When RuCo4Al4Si (space group Amm2) is calculated with DFT-PBEsol, the average distance from Si to its 8 nearest neighbors is 2.399 angstrom.
We ran DFT-r2SCAN on Sr12SiGe3O4 (space group No. 6) and found that its average distance from Si to its 8 nearest neighbors is 3.377 angstrom and its average distance from Ge to its 8 nearest neighbors is 3.381 angstrom.